I6SnTh (No. 163) was studied in r2SCAN+rVV10, where its average Th vibrational frequency ωav equals 91 cm⁻¹, its average Sn vibrational frequency ωav equals 76 cm⁻¹ and its average I vibrational frequency ωav equals 68 cm⁻¹.

alpha-GeSe (Pnma) was studied in r2SCAN+rVV10, where its average Ge vibrational frequency ωav equals 132 cm⁻¹ and its average Se vibrational frequency ωav equals 136 cm⁻¹.

Within r2SCAN, CuAu-type InMg is found to have an average Mg vibrational frequency ωav of 171 cm⁻¹ and an average In vibrational frequency ωav of 82 cm⁻¹.

Within r2SCAN, Mo2Ga2C (P63/mmc) is found to have an average Mo vibrational frequency ωav of 211 cm⁻¹, an average Ga vibrational frequency ωav of 143 cm⁻¹ and an average C vibrational frequency ωav of 583 cm⁻¹.

As2SO6 (P21212) was studied in r2SCAN+rVV10, where its average As vibrational frequency ωav equals 221 cm⁻¹, its average S vibrational frequency ωav equals 666 cm⁻¹ and its average O vibrational frequency ωav equals 483 cm⁻¹.

Within r2SCAN, BaSn2Zn2 (No. 129) is found to have an average Ba vibrational frequency ωav of 82 cm⁻¹, an average Zn vibrational frequency ωav of 115 cm⁻¹ and an average Sn vibrational frequency ωav of 103 cm⁻¹.

Ba3O9Re2Sr (No. 176) was studied in r2SCAN, where its average Ba vibrational frequency ωav equals 90 cm⁻¹, its average Sr vibrational frequency ωav equals 169 cm⁻¹, its average Re vibrational frequency ωav equals 198 cm⁻¹ and its average O vibrational frequency ωav equals 373 cm⁻¹.

Within r2SCAN+U+rVV10, LiVCl4 (P-1) is found to have an average Li vibrational frequency ωav of 271 cm⁻¹, an average V vibrational frequency ωav of 229 cm⁻¹ and an average Cl vibrational frequency ωav of 189 cm⁻¹.